First-principles data

[r2SCAN meta-GGA] Ti₆GeSb₂ (P-62m, #189): Drude plasma energy ħΩ_p = 1.48 eV, Fermi velocity v_F (rms) = 2.10 ×10⁵ m/s, ρ·λ = 48.6 ×10⁻¹⁶ Ω m², smallest principal plasma frequency = 1.43 eV, plasma frequency along the direction where it is highest = 1.59 eV, ρ_0λ along the best axis = 40.2 ×10⁻¹⁶ Ω m²
[r2SCAN meta-GGA] Ta₂Ni₃Ge (P6₃/mmc, #194): hyperbolic spectral bandwidth Δ(ħω) = 0.00 eV, average interband dielectric loss factor ε″ over the 800–2500 nm band = 45
[r2SCAN meta-GGA] Zr3Cu2Si4 (C2/m): elastic constant C11 = 226 GPa, elastic constant C12 = 114 GPa, elastic constant C13 = 77.7 GPa, elastic constant C22 = 282 GPa, elastic constant C23 = 96.9 GPa, elastic constant C33 = 277 GPa
[r2SCAN meta-GGA] Ca₂NiCu₄Ga₃ (P-4m2, #115): ε_2 at 0.5 eV excluding the intraband (Drude) term = 87, ε_2 at 0.75 eV excluding the intraband (Drude) term = 40, ε_2 at 1 eV excluding the intraband (Drude) term = 28, ε_2 at 1.25 eV excluding the intraband (Drude) term = 24, ε_2 at 1.5 eV excluding the intraband (Drude) term = 21, ε_2 at 2 eV excluding the intraband (Drude) term = 12